DFT results

When ZrNi12 intermetallic [I4/mmm] is calculated with DFT (r2SCAN), the avg. Bader charge (Zr) is 1.83 e and the avg. Bader charge (Ni) is -0.15 e.

We ran DFT (r2SCAN) on TiPd3Be2 intermetallic [P4/mmm] and found that its Drude plasma frequency is 4.05 eV, its root-mean-square Fermi velocity is 5.35 ×10⁵ m/s, its electrical resistivity times electron MFP is 17.4 ×10⁻¹⁶ Ω m², its plasma frequency along the direction where it is lowest is 3.83 eV, its max. plasma freq. is 4.15 eV and its resistivity × MFP along the best axis is 15.4 ×10⁻¹⁶ Ω m².

We ran DFT (r2SCAN) on AgSnO(AsO4) [C2/c] and found that its modulus of elasticity in shear is 37.3 GPa, its Young modulus is 99.6 GPa, its Poisson ratio is 0.34, its mass density is 6.03 g/cm^3, its modulus of hydrostatic compression is 94.9 GPa and its universal anisotropy index A^U is 2.6.

When Cs3Tb3PuS8 (cesium terbium plutonium sulfide) [R-3m] is calculated with hybrid DFT (HSE06) (remark: 4f levels left out), the calculated electronic band gap is 1.95 eV.

We ran r²SCAN+rVV10 on Fr2HgSe (francium mercury selenide) [Fm-3m] and found that its energy offset between the first and second valence bands is 0.00 eV.

When Ba2C2At [C2/c] is calculated with hybrid DFT (HSE06), the calculated electronic band gap is 0.00 eV.

When PbUO4 [Pbcm] is calculated with DFT (r2SCAN), the U 5f PDOS per atom integrated over occupied states is 2.5, the U 5f-band center vs. VBM (occupied states) is -2.34 eV, the O 2p PDOS per atom integrated over occupied states is 4.6 and the O 2p-band center vs. VBM (occupied states) is -2.67 eV.

When Ti2MoGa intermetallic [P4/mmm] is calculated with DFT (r2SCAN), the reflectivity (450 nm) is 55 %, the reflectivity (550 nm) is 54 %, the reflectivity (633 nm) is 55 % and the reflectivity (650 nm) is 55 %.

When MnGa2Br6Cl2 [C2/m] is calculated with r²SCAN+U+rVV10, the Br 4p-band center vs. VBM (occupied states) is -1.62 eV, the Cl 3p PDOS per atom integrated over occupied states is 5.5 and the Cl 3p-band center vs. VBM (occupied states) is -2.45 eV.

We ran DFT (r2SCAN) on LaNi4As3 [P4/mmm] and found that its La 5d PDOS per atom integrated over occupied states is 2.2, its La 4f PDOS per atom integrated over occupied states is 0.2, its La 4f-band center vs. EF (occupied states) is -1.99 eV, its Ni 3d PDOS per atom integrated over occupied states is 8.9, its Ni 3d-band center vs. EF (occupied states) is -2.04 eV and its As 4s PDOS per atom integrated over occupied states is 1.6.

We ran hybrid DFT (HSE06) on C8H3NOS2 [P21/c] and found that its calculated electronic band gap is 3.58 eV.

We ran DFT (r2SCAN) on CaPd5In2 intermetallic [Immm] and found that its enthalpy of formation is -0.55 eV atom⁻¹.